crystal, symmetry, system, theory, result
W3Mo2Ru, P4/mmm, -, DFT (LDA), electronic DOS in a window of about ±0.2 eV centered on the Fermi energy 0.933 states/eV per atom
TaNbAsP, Pmm2, biaxially strained by -1% in the (001) plane, DFT (r2SCAN), electronic DOS in a window of about ±0.2 eV centered on the Fermi energy 0.106 states/eV per atom; energy relative to the unstrained structure 3.994 meV/atom; mean in-plane stress (negative in compression) -3.766 GPa
Ti2Rh, I4/mmm, -, AM05, electronic DOS in a window of about ±0.2 eV centered on the Fermi energy 0.484 states/eV per atom; Fermi-surface average of vF 4.026 10⁵ m/s
RuSn2, I4/mcm, -, WC, electronic DOS in a window of about ±0.2 eV centered on the Fermi energy 0.659 states/eV per atom
Ta2WTiC2, Pm, -, DFT-PBEsol, electronic DOS in a window of about ±0.2 eV centered on the Fermi energy 0.300 states/eV per atom; directionally averaged bare plasma frequency 2.545 eV; ⟨ρλ⟩ (orientational average) 27.71 10⁻¹⁶ Ω m²
Zr2GaN, P63/mmc, -, hybrid DFT (HSE06), electronic DOS in a window of about ±0.2 eV centered on the Fermi energy 0.276 states/eV per atom
Ir2Al2Ge, P-3m1, -, DFT-PBEsol, electronic DOS in a window of about ±0.2 eV centered on the Fermi energy 0.386 states/eV per atom; Hill-averaged shear modulus GH 78.61 GPa; VRH Young's modulus 207.7 GPa; elastic stiffness constant C11 294.5 GPa; elastic stiffness constant C12 152.1 GPa; elastic stiffness constant C13 137.1 GPa
β-Bi2Pd, -, -, hybrid DFT (HSE06), electronic DOS in a window of about ±0.2 eV centered on the Fermi energy 0.338 states/eV per atom; Fermi-surface average of vF 10.74 10⁵ m/s